Simulation summary

Formula & Space group & Case & Method & Remark & Result \\
\hline
ZnTa2O6 & Pbcn & - & r2SCANh & - & energy of formation -2.8 eV/atom \\
LiZnGeTaN$_{4}$ & I$\bar{4}$, #82 & gap: HSE06, wavelength: 589, thickness: 500 & r2SCAN with independent particles and HSE06's gap, where absorption reaches 1 per μm & by direct transitions alone, 0.22 eV above the indirect gap & photon energy at which absorption reaches 1 per μm 4.01 eV \\
Si$_{2}$C$_{5}$ & Pna2$_{1}$, #33 & - & r2SCAN, for one domain at 0 K & - & size of the longitudinal piezoelectric coefficient d along c 3.8 pC/N \\
MgBeGeB$_{5}$ & Cmce, #64 & - & r²SCAN & - & bulk modulus 139 GPa \\
orthorhombic TlHf$_3$N & Cmcm & - & r²SCAN & - & bulk modulus 148 GPa \\
ScHO & F$\bar{4}$3m, #216 & - & HSE & - & calculated band gap 4.3 eV \\
Cs$_{3}$Bi$_{2}$V$_{3}$O$_{12}$ (cesium bismuth vanadium oxide) & Cc, #9 & - & r²SCAN & - & energy of formation -2.3 eV/atom \\
Pb$_{2}$P$_{3}$O$_{10}$ & Cm, #8 & - & r2SCAN+rVV10 & - & volume 13 Å³/atom \\
KBaCeSbO$_{6}$ & F$\bar{4}$3m, #216 & - & r²SCAN & - & density 5.89 g/cm³; energy above competing phases -30 meV/atom; cohesive energy 5.32 eV/atom \\
BaAu2SiTe4 & I222 & - & r2SCAN+rVV10 & - & density 6.84 g/cm³; energy above competing phases 39 meV/atom; cohesive energy 3.67 eV/atom \\
Hf$_{5}$Tc$_{3}$O (hafnium technetium oxide) & P4/mmm, #123 & - & GGA-PBEsol & - & net moment 0.0 μB/atom \\
ordered Cd$_{0.5}$Zn$_{0.5}$Sb$_{2}$ & P4$_{1}$, #76 & - & r²SCAN & - & net moment 0.0 μB/atom \\
LiScRhSb (lithium scandium rhodium antimonide) & F$\bar{4}$3m, #216 & - & GGA-PBEsol & - & bulk modulus 119 GPa \\
Bi$_{2}$Ge$_{2}$O$_{7}$ & Fd$\bar{3}$m, #227 & - & HSE06, of the electrons alone, at long wavelengths & - & birefringence 0.000; refractive index 2.286 \\
Au2SiO3 & Cmcm & - & HSE & - & calculated band gap 2.4 eV \\
Pd3CuZn5 & C2/m & - & r²SCAN & - & volume 14 Å³/atom \\